Computed values

2H-CuInO₂, uniaxially strained by +1% along [0001] by AM05 => energy relative to the unstrained cell 0.820 meV/atom
CdGeN₂ [P3m1], ε_biax = +1% in the (101̄0) plane by MACE-MPA-0 (machine-learned potential) => energy relative to the unstrained cell 1.919 meV/atom, mean in-plane stress, positive in tension 2.200 GPa
ordered Mg₁.₅Zn₀.₅SiO₄ [R3̄m], +2.4% biaxial strain in (0001), no Poisson relaxation by SevenNet-0 (machine-learned potential) => energy relative to the unstrained cell 14.12 meV/atom, mean in-plane stress, positive in tension 9.177 GPa
chalcopyrite AgAlSe₂, ε_biax = -4.5% in the (100) plane by r2SCAN => energy relative to the unstrained cell 18.88 meV/atom, mean in-plane stress, positive in tension -2.768 GPa
ScZnInO₄ [R3m], uniaxially strained by -0.8% along [112̄0] by r2SCAN+rVV10 => energy relative to the unstrained cell 0.374 meV/atom, uniaxial stress, positive in tension -1.200 GPa
wolframite-type MgWO4 [P2/c], -0.8% biaxial strain in the (100) plane by AM05 => energy relative to the unstrained cell 1.058 meV/atom, mean in-plane stress, positive in tension -1.909 GPa
Cd₂Sb₂Te₅ [P3̄m1], uniaxially strained by +1.5% along [112̄0] by PET-OMat-S+D3(BJ) (machine-learned potential) => energy relative to the unstrained cell 0.970 meV/atom, uniaxial stress, positive in tension 0.694 GPa
SrCuSb [P63/mmc], +3% biaxial strain in the (0001) plane by PET-MAD-S 1.6 (machine-learned potential) => energy relative to the unstrained cell 17.38 meV/atom, mean in-plane stress, positive in tension 3.428 GPa
WMoS4 [P-3m1], +1% biaxial strain in the (0001) plane by MACE-MPA-0+D3(BJ) (machine-learned potential) => energy relative to the unstrained cell 3.692 meV/atom, mean in-plane stress, positive in tension 3.233 GPa
Mn₆IrPt [P6̄m2], ε_biax = +1.5% in the (0001) plane by PET-OMat-S (machine-learned potential) => energy relative to the unstrained cell 5.744 meV/atom, mean in-plane stress, positive in tension 4.841 GPa
In₃Ga₃WO₁₂ [R3], ε_biax = +1% in the (0001) plane by PET-OMat-S (machine-learned potential) => energy relative to the unstrained cell 1.176 meV/atom, mean in-plane stress, positive in tension 1.603 GPa
3R graphite (C), ε_biax = +2% in the (0001) plane by rev-vdW-DF2 => energy relative to the unstrained cell 24.58 meV/atom, mean in-plane stress, positive in tension 22.53 GPa
Ga₄N₃Cl₃, isolated sheet, uniaxial Δa/a0 = +2% at fixed transverse dimensions, with a the shortest lattice vector by PET-OMat-S+D3(BJ) (machine-learned potential) => energy relative to the unstrained cell 4.579 meV/atom, uniaxial stress, positive in tension 2.674 N/m
rutile (TiO₂), uniaxially strained by +1% along [100] by GFN1-xTB (tight binding) => energy relative to the unstrained cell 0.392 meV/atom, uniaxial stress, positive in tension 1.361 GPa
Hf₂TiCrN₄ [P2/m], +1.5% biaxial strain in (100), no Poisson relaxation by PET-OMat-S (machine-learned potential) => energy relative to the unstrained cell 8.192 meV/atom, mean in-plane stress, positive in tension 8.274 GPa
ordered W₀.₅Mo₀.₅Se₂, isolated sheet, biaxial strain ε∥ = +1% by GFN1-xTB (tight binding) => energy relative to the unstrained cell 2.122 meV/atom, mean in-plane stress, positive in tension 1.043 N/m